{"compound": "(010)-oriented monoclinic STe₂Zn₃ surface", "space_group": "Cm, monoclinic", "system": "6.3 Å film", "method": "HSE06@PBE", "computed E_gap [eV]": 2.39}